Crystal; System; Theory; Remark; Infrared intensity per cell for polarization perpendicular to the surface [km/mol]
NH2/NH-terminated β-Si3N4(10-10) (4.5 NH2 nm⁻², 4.5 NH nm⁻²); band of the symmetric N-H stretch of weakly hydrogen-bonded NH2 bonded to Si (one mode per cell) at the reacting site after the step N-H* + Hf(NMe2)4 → N-Hf(NMe2)3* + HNMe2, 1.3 nm² cell; PBEsol; "not checked against measurements; the product may have lower forms"; 2.4
bare Si(001)-2×1; band of the twist of SiH2 bonded to Cl and Ge (one mode per cell) at the reacting site after the step SiH3Cl(g) → SiH2Cl* + H* (at the two atoms of one dimer (bare Si and bare Ge)), 2.4 nm² cell; PBEsol; "not checked against measurements; the product may have lower forms"; 0.7